DFT results

bilayer of MoSSe (S-Mo-Se from the bottom) on MoSSe (Se-Mo-S from the bottom) sliding from AbA BcB to AbA CaC stacking, sites lettered from the bottom, anions in capitals | rev-vdW-DF2 (remark: the same calculation in r2SCAN+rVV10 missed its lab check; sensitive to the choice of valence shells) | width of a shear domain wall (Frenkel-Kontorova model) 3.68 nm